Al<sub>6</sub>N<sub>5</sub>P (P31m, #157), +2.4% biaxial strain in the (0001) plane, other dimensions held by LAK -> elastic strain energy 18.11 meV atom⁻¹, average in-plane stress (tensile positive) 9.830 GPa
wurtzite cadmium telluride (P6<sub>3</sub>mc, #186), +1% uniaxial strain along [0001] by DFT (LDA) -> elastic strain energy 0.377 meV atom⁻¹, axial stress under uniaxial loading (tensile positive) 0.595 GPa
GaYN<sub>2</sub> (P-4m2, #115), +1% uniaxial strain along [100], other dimensions held by DFT-r2SCAN -> elastic strain energy 0.961 meV atom⁻¹, axial stress under uniaxial loading (tensile positive) 2.274 GPa
alumina (R3m, #160), +2.4% biaxial strain in the (10-10) plane, other dimensions held by DFT-r2SCAN -> elastic strain energy 15.23 meV atom⁻¹, average in-plane stress (tensile positive) 11.27 GPa
In5Al2As4P3 (R3m), +4.5% shear strain between [1-100] and [0001] by DFT-r2SCAN -> elastic strain energy 5.004 meV atom⁻¹, tangential stress 1.403 GPa
Rb<sub>2</sub>I<sub>2</sub>BrCl (Cm, #8), +2.25% shear strain between [001] and [010] by DFT (LDA) -> elastic strain energy 0.791 meV atom⁻¹, tangential stress 0.275 GPa
Pb<sub>2</sub>SeTe (P4/nmm, #129), +2.4% biaxial strain in the (001) plane, other dimensions held by GFN1-xTB (tight binding) -> elastic strain energy 27.55 meV atom⁻¹, average in-plane stress (tensile positive) 6.132 GPa
PbSnSSe (P2/m), -1.5% uniaxial strain along [100], other dimensions held by DFT (LDA) -> elastic strain energy 2.001 meV atom⁻¹, axial stress under uniaxial loading (tensile positive) -1.689 GPa
Al<sub>4</sub>In<sub>2</sub>P<sub>3</sub>As<sub>3</sub> (P3m1, #156), -2% biaxial strain in the (0001) plane by DFT-r2SCAN -> elastic strain energy 9.915 meV atom⁻¹, average in-plane stress (tensile positive) -3.487 GPa
Sn2GeSi (Pmm2), +0.75% biaxial strain in the (001) plane by GFN1-xTB (tight binding) -> elastic strain energy 0.689 meV atom⁻¹, average in-plane stress (tensile positive) 0.553 GPa
VLiF<sub>6</sub> (C2/m, #12), +1.2% uniaxial strain along [001] by DFT-PBEsol -> elastic strain energy 0.168 meV atom⁻¹, axial stress under uniaxial loading (tensile positive) 0.351 GPa
Zn<sub>2</sub>MgS<sub>3</sub> (I-4m2, #119), +1.5% shear strain between [001] and [110] by MACE-MPA-0 (machine-learned potential) -> elastic strain energy 0.533 meV atom⁻¹, tangential stress 0.537 GPa
SnIr<sub>3</sub>Ti<sub>3</sub>Li<sub>3</sub>Si<sub>2</sub> (Imm2, #44), +0.75% biaxial strain in the (100) plane by r2SCAN+D3(BJ)-ATM+SOC -> elastic strain energy 1.725 meV atom⁻¹, average in-plane stress (tensile positive) 2.630 GPa
TeSeO6 (R-3), +2.4% uniaxial strain along [0001] by r2SCAN+D3(BJ)-ATM -> elastic strain energy 4.933 meV atom⁻¹, axial stress under uniaxial loading (tensile positive) 6.464 GPa
Pt<sub>9</sub>NiMn<sub>2</sub> (P-3m1, #164), +2.4% biaxial strain in the (0001) plane by PET-OMat-S (machine-learned potential) -> elastic strain energy 16.30 meV atom⁻¹, average in-plane stress (tensile positive) 7.063 GPa
KTaO3 (Pm-3m), +2% uniaxial strain along [111], other dimensions held by DFT-r2SCAN -> elastic strain energy 5.443 meV atom⁻¹, axial stress under uniaxial loading (tensile positive) 6.769 GPa
PbB2SnO6 (R-3), +3% uniaxial strain along [0001], other dimensions held by PET-OMAD-S (machine-learned potential) -> elastic strain energy 3.732 meV atom⁻¹, axial stress under uniaxial loading (tensile positive) 3.052 GPa
InGaAl2N4 (Amm2), -1.5% biaxial strain in the (001) plane, other dimensions held by DFT-PBEsol -> elastic strain energy 7.285 meV atom⁻¹, average in-plane stress (tensile positive) -6.304 GPa
FeSi-type ruthenium monosilicide, -3% uniaxial strain along [001] by DFT-PBEsol -> elastic strain energy 8.410 meV atom⁻¹, axial stress under uniaxial loading (tensile positive) -7.171 GPa
beta-Ga2O3 (C2/m), +2.4% biaxial strain in the (100) plane, other dimensions held by DFT-r2SCAN -> elastic strain energy 15.25 meV atom⁻¹, average in-plane stress (tensile positive) 9.182 GPa
Al<sub>2</sub>PAs (Pmc2<sub>1</sub>, #26), +0.5% uniaxial strain along [100] by DFT-r2SCAN -> elastic strain energy 0.218 meV atom⁻¹, axial stress under uniaxial loading (tensile positive) 0.639 GPa
Ga<sub>3</sub>AgAs<sub>2</sub>Se<sub>2</sub> (P-4m2, #115), +2.4% biaxial strain in the (110) plane by DFT (LDA) -> elastic strain energy 6.593 meV atom⁻¹, average in-plane stress (tensile positive) 1.944 GPa
PtS (P42/mmc), -2.4% biaxial strain in the (110) plane, other dimensions held by SCAN+rVV10 -> elastic strain energy 27.70 meV atom⁻¹, average in-plane stress (tensile positive) -10.69 GPa
SnGeO<sub>4</sub> (Cmmm, #65), +3% biaxial strain in the (001) plane, other dimensions held by DFT-r2SCAN -> elastic strain energy 24.61 meV atom⁻¹, average in-plane stress (tensile positive) 11.75 GPa
PbNa<sub>2</sub>I<sub>4</sub> (Cmmm, #65), -1.2% biaxial strain in the (001) plane by DFT (LDA) -> elastic strain energy 0.991 meV atom⁻¹, average in-plane stress (tensile positive) -0.381 GPa
Sn<sub>2</sub>Ge<sub>5</sub>Si (P3m1, #156), -1.5% uniaxial strain along [0001] by GFN1-xTB (tight binding) -> elastic strain energy 1.859 meV atom⁻¹, axial stress under uniaxial loading (tensile positive) -1.555 GPa
CdZnHgSe<sub>3</sub> (Cc, #9), -1% uniaxial strain along [010] by Stillinger-Weber (force field) -> elastic strain energy 0.531 meV atom⁻¹, axial stress under uniaxial loading (tensile positive) -0.653 GPa